Computed values

* CsLiPb2Cl6 in P1: HSE06 hybrid DFT computed direct band gap 3.93 eV, computed energy gap including spin-orbit interaction 2.79 eV, computed E_g^dir (with SOC) 2.85 eV
* C14H34B18CoOS4 in P1: r2SCAN+rVV10 second-order elastic constant C45 1.2 GPa, second-order elastic constant C46 -0.6 GPa, second-order elastic constant C56 0.3 GPa
* monoclinic niobium(IV) telluride in C2/m: r2SCAN+rVV10 reflectance at 450 nm 41 %, reflectance at 550 nm 41 %, reflectance at 633 nm 42 %, reflectance at 650 nm 43 %
* Y5ScS6 in C2/m: r2SCAN meta-GGA free-carrier plasma frequency 6.04 eV, Fermi velocity v_F (rms) 7.83 ×10⁵ m/s, ρλ 11.2 ×10⁻¹⁶ Ω m², plasma frequency along the direction where it is lowest 5.94 eV, max. plasma freq. 6.21 eV, product of resistivity and electron mean free path along the most favourable axis 10.7 ×10⁻¹⁶ Ω m²
* Mg2Ir3Ga2 in R-3m: r2SCAN meta-GGA imaginary part of the interband dielectric function at 3 eV 7.2, imaginary part of the interband dielectric function at 5 eV 7.3
* YGa2 in I41/amd: r2SCAN meta-GGA (remark: metallic, and in good metals electrons carry most of the heat) ratio of bulk modulus to shear modulus 1.48, v_l 5.12 km s⁻¹, v_t 3.05 km s⁻¹, Debye velocity 3.38 km s⁻¹, Debye temperature T_D 366 K, theoretical minimum κ_L 0.82 W/(m·K)
* RhAu2Zn8 in C2/m: r2SCAN meta-GGA computed bandgap 0.00 eV
* La3SbO3 in C2/m: r2SCAN meta-GGA hole effective mass along b 0.14 m_0, effective mass of holes at 11° to the c-axis 4.2 m_0, hole mass 11° off the bc-plane normal 10 m_0
* LaRu in Pnma: r2SCAN meta-GGA absorption cross section per unit volume of a small sphere in water from 400 to 700 nm 11 μm²/μm³, absorption cross section per unit volume of a small sphere in water from 700 to 1350 nm 3.6 μm²/μm³
* C4H6AgN3 in I-42d: r2SCAN+rVV10 E above hull 179 meV/atom, E_coh per atom 4.50 eV per atom, mass density 2.50 g cm⁻³
* V5S8 in C2/m: r2SCAN meta-GGA ratio of bulk modulus to shear modulus 1.38, v_l 6.08 km s⁻¹, v_t 3.69 km s⁻¹, Debye velocity 4.08 km s⁻¹, Debye temperature T_D 469 K, theoretical minimum κ_L 1.1 W/(m·K)
* MgZn2Ga6 in C2/c: r2SCAN meta-GGA free-carrier plasma frequency 5.39 eV, Fermi velocity v_F (rms) 8.59 ×10⁵ m/s, ρλ 15.7 ×10⁻¹⁶ Ω m², plasma frequency along the direction where it is lowest 4.05 eV, max. plasma freq. 6.92 eV, product of resistivity and electron mean free path along the most favourable axis 10.5 ×10⁻¹⁶ Ω m²
* Cs4LiCa3Br12 in Im-3m: r2SCAN+rVV10 Cs-site V_zz -1.54 ×10²¹ V/m², η_Q(Cs) 0.00, unsigned quadrupole coupling constant (QCC) of Cs 0.128 MHz, highest ν_NQR(Cs) 0.027 MHz, Li-site V_zz 0.00 ×10²¹ V/m², Ca-site V_zz 0.04 ×10²¹ V/m²
* K2CdNiF6 in Fm-3m: r2SCAN+U magnetic moment per atom 0.00 μB per atom
* ScCo2B6 in Immm: r2SCAN meta-GGA Sc 3d PDOS per atom integrated over occupied states 1.8, normalized first moment of the occupied Sc 3d projected density of states about E_F -3.70 eV, Co 3d PDOS per atom integrated over occupied states 7.8, normalized first moment of the occupied Co 3d projected density of states about E_F -2.86 eV, B 2p PDOS per atom integrated over occupied states 2.6, normalized first moment of the occupied B 2p projected density of states about E_F -5.70 eV
* CsLiPaCl6 in P-31c: r2SCAN+rVV10 electron density-of-states effective mass 26 m_0, conduction band effective density of states N_c at 300 K 3.4e+21 cm⁻³, CB1–CB2 separation within the CBM spin channel 0.00 eV, energy of the opposite-spin conduction band minimum above the CBM 0.34 eV, density-of-states mass m_d* for holes 25 m_0, VB effective density of states at 300 K 3.1e+21 cm⁻³
* Sc4NiRu2In in R-3m: r2SCAN meta-GGA interband ε_2 averaged over 800–2500 nm 41
* Sr3Fe2SnO9 in P-3m1: r2SCAN+U free-carrier plasma frequency 1.61 eV, Fermi velocity v_F (rms) 3.65 ×10⁵ m/s, ρλ 77.4 ×10⁻¹⁶ Ω m², plasma frequency along the direction where it is lowest 1.40 eV, max. plasma freq. 1.71 eV, product of resistivity and electron mean free path along the most favourable axis 70.0 ×10⁻¹⁶ Ω m²
* FeInGaF6 in C2: r2SCAN+U second-order elastic constant C46 4.8 GPa
* Ni(NO3)2 in Pa-3: HSE06 hybrid DFT computed bandgap 5.27 eV
* Na3SmBr6 in R-3: r2SCAN+rVV10 splitting of the top two valence bands 0.00 eV
* Ca3Co4As4 in I-43m: r2SCAN meta-GGA bulk modulus K 95 GPa
* Ca3CoNb2O9 in P21/c: r2SCAN+U mean Ca Bader volume 11.5 Å³, mean Co Bader volume 9.0 Å³, mean Nb Bader volume 8.9 Å³, mean O Bader volume 13.1 Å³
* Zr6Rh5Cu in Immm: r2SCAN meta-GGA Zr 4d PDOS per atom integrated over occupied states 2.9, normalized first moment of the occupied Zr 4d projected density of states about E_F -2.85 eV, Rh 4d PDOS per atom integrated over occupied states 8.3, normalized first moment of the occupied Rh 4d projected density of states about E_F -3.26 eV, Cu 3d PDOS per atom integrated over occupied states 9.7, normalized first moment of the occupied Cu 3d projected density of states about E_F -3.47 eV